First-principles data

## orthorhombic TbRu₂P (Pnma)
DFT-r2SCAN results
bulk modulus B0: 181 GPa

## NH4Cu2Mg2Cl7 (Pc)
DFT-r2SCAN results
magnetic moment per atom: 0.00 Bohr magnetons per atom